First-principles data

- (101)-twinned MnP-type NiSi with Ni replaced by Ru at the twin boundary, 1.98 solute atoms/nm²: DFT (r2SCAN) (remark: a lower structure may exist; the solute's site lies off the boundary plane) shortest Ru-Si distance 2.31 Å, shortest Ru-Ni distance 2.66 Å, Bader charge of the Ru solute -1.13 e, expansion normal to the boundary, relative to the clean one 0.07 Å